crystal  symmetry  system  method  result  experiment
Al₂NiIr₂MnTi₂  No. 115  Pt_Ni center, 1/4 substitution  DFT (r2SCAN)  a-axis lattice constant 4.220 Å; c-axis length 6.067 Å; doped-site bond distance d_avg, averaged over the 8 nearest neighbours 2.657 Å; atomic volume change ΔΩ/Ω0 1.033 %  -
copper sulfate  No. 112  -  DFT (PBEsol)  a-axis lattice constant 4.695 Å; c-axis length 7.170 Å  -
SnPbS₂  No. 166  Al_Sn center, 1/7 substitution  DFT (r2SCAN)  a-axis lattice constant 4.167 Å; c-axis length 20.20 Å; doped-site bond distance d_avg, averaged over the 6 nearest neighbours 2.481 Å; atomic volume change ΔΩ/Ω0 -1.195 %  -
AlV₃  No. 223  Nb_Al center, x_Nb = 25%  DFT (r2SCAN)  a-axis lattice constant 4.804 Å; doped-site bond distance d_avg, averaged over the 12 nearest neighbours 2.723 Å; atomic volume change ΔΩ/Ω0 1.361 %  -
LaCuIrGe2  I-4m2  Rh substituting for Ir, 1 in 5  DFT (r2SCAN)  a-axis lattice constant 4.226 Å; c-axis length 10.40 Å; doped-site bond distance d_avg, averaged over the 4 nearest neighbours 2.463 Å; atomic volume change ΔΩ/Ω0 -0.083 %  -
In2GaBAs4  Pmm2  -  DFT (r2SCAN)  a-axis lattice constant 3.967 Å; b 7.954 Å; c-axis length 5.807 Å  -
RhTaO4  P2/c  -  hybrid DFT (HSE06)  a-axis lattice constant 4.556 Å; b 5.655 Å; c-axis length 5.098 Å; volumetric mass density 8.797 g/cm^3; avg. NN distance rNN 1.952 Å; lattice angle β of the conventional cell 90.32 deg  -
Mn3Ge  R-3m  -  DFT (r2SCAN)  a-axis lattice constant 5.347 Å; c-axis length 6.551 Å; volumetric mass density 7.291 g/cm^3; avg. NN distance rNN 2.674 Å; average bond length from Ge to its 12 closest atoms 2.674 Å  -
Zr₆C₂NSe₃  No. 12  -  DFT (r2SCAN)  a-axis lattice constant 6.049 Å; b 10.47 Å; c-axis length 6.571 Å  -
Sc2Mn3Al  R-3m  -  DFT (r2SCAN)  a-axis lattice constant 4.867 Å; c-axis length 12.74 Å  -
rock salt lead selenide  -  -  DFT (r2SCAN)  a-axis lattice constant 6.182 Å  a = 6.13 Å (cubic)
Al₈IrHf₂  No. 123  -  DFT (r2SCAN)  a-axis lattice constant 4.146 Å; c-axis length 10.76 Å; volumetric mass density 6.870 g/cm^3; avg. NN distance rNN 2.698 Å; average bond length from Hf to its 12 closest atoms 2.899 Å  -